Calculated properties

Formula, System, Functional, Remark, "SAM thickness (uncoated surface's top atom to molecules' top atom, H atoms excluded) [Å]"
bare (110)-oriented tantalum surface, "ordered monolayer of the phosphonic acid C18H39O3P (R-PO(OH)2 → RPO3H* + ½ H2, R = octadecyl), 4.35 molecules per nm², 1 per cell", rev-vdW-DF2, this kind of calculation missed its lab check, 21.3
bare monoclinic HfO2(-111), "ordered monolayer of the carboxylic acid C5H10O2 (R-COOH → RCOO* + H*, R = butyl, H* on a surface anion), 2.29 molecules per nm², 1 per cell", rev-vdW-DF2, this kind of calculation missed its lab check, 3.1
bare (111) surface of Cu2O, "ordered monolayer of C6H6O (R-OH → RO* + H*, R = phenyl, H* on a surface anion), 3.23 molecules per nm², 1 per cell", rev-vdW-DF2, this kind of calculation missed its lab check; a non-stoichiometric surface may be more stable; includes a rearrangement of the surface, 3.5
α-quartz SiO2(0001) slab with a geminal hydroxyl coverage of 9.7 OH/nm², "ordered monolayer of the aminosilane C15H35NOSi (O-H* + R-SiMe2(NMe2) → O-SiMe2R* + HNMe2, R = 11-hydroxyundecyl), 3.25 molecules per nm², 2 per cell", rev-vdW-DF2, this kind of calculation missed its lab check, 11.8
bare (0001)-oriented ruthenium surface, "ordered monolayer of the phosphonic acid C11H25O3P (R-PO(OH)2 → RPO3H* + ½ H2, R = undecyl), 3.97 molecules per nm², 1 per cell", rev-vdW-DF2, this kind of calculation missed its lab check, 13.4
bare Rh(111), "ordered monolayer of the phosphonic acid C12H27O3P (R-PO(OH)2 → RPO3H* + ½ H2, R = dodecyl), 4.02 molecules per nm², 1 per cell", rev-vdW-DF2, this kind of calculation missed its lab check, 13.9
bare monoclinic ZrO2(-111) substrate, "ordered monolayer of the thiol C11H24S (R-SH → RS* + H*, R = undecyl, H* on a surface anion), 4.51 molecules per nm², 2 per cell", rev-vdW-DF2, "this kind of calculation missed its lab check; protons moved, so the layer isn't quite the equation's product", 11.7
bare (111)-oriented copper surface, "ordered monolayer of the phosphonic acid C4H11O3P (R-PO(OH)2 → RPO3* + H2, R = butyl), 5.21 molecules per nm², 2 per cell", rev-vdW-DF2, "this kind of calculation missed its lab check; includes a rearrangement of the surface; without spin, though the layer may be magnetic", 7.5